Q: What does r²SCAN give for In4B2As3Sb3 in P3m1, #156?
A: The electronic density of states near the Fermi level (within about 0.4 eV) is 0.119 states/eV per atom.

Q: What does PBEsol give for the lanthanum zinc arsenide LaZnAs in Cmcm, #63?
A: The electronic density of states near the Fermi level (within about 0.4 eV) is 0.381 states/eV per atom.

Task: estimate the LDA result for the hafnium titanium vanadium nitride Hf2Ti3VN6 in P-3m1, #164.
Answer: electronic density of states near the Fermi level (within about 0.4 eV) 0.508 states/eV per atom

Task: estimate the AM05 result for SrMgAg2Al2 intermetallic in C2/m, #12.
Answer: electronic density of states near the Fermi level (within about 0.4 eV) 0.410 states/eV per atom

Task: estimate the PBEsol result for Pt9Al2Ga intermetallic in P-3m1, #164.
Answer: electronic density of states near the Fermi level (within about 0.4 eV) 0.579 states/eV per atom, G_H 103.0 GPa, E_Hill 271.9 GPa, largest normal-mode wavenumber at the simulation cell's Brillouin-zone center 245.1 1/cm, alloy formation enthalpy from the Pm-3m parent compounds Pt3Al and Pt3Ga 0.408 meV atom⁻¹ and Voigt-Reuss-Hill Poisson ratio ν_VRH 0.320

Task: estimate the optPBE-vdW result for MoIr intermetallic in P4/mmm, #123.
Answer: electronic density of states near the Fermi level (within about 0.4 eV) 0.656 states/eV per atom

Task: estimate the HSEsol result for MgCd3Zr4Zn4 intermetallic in I4mm, #107.
Answer: electronic density of states near the Fermi level (within about 0.4 eV) 0.419 states/eV per atom and alloy formation enthalpy from the P4/nmm parent compounds MgZrZn and CdZrZn -15.07 meV atom⁻¹

Task: estimate the PBEsol result for Ir2CuMg intermetallic in Cmm2, #35 (remark: doubtful: it relaxed to a cell whose proportions differ from the given one's by over 8%).
Answer: electronic density of states near the Fermi level (within about 0.4 eV) 0.735 states/eV per atom and largest normal-mode wavenumber at the simulation cell's Brillouin-zone center 340.4 1/cm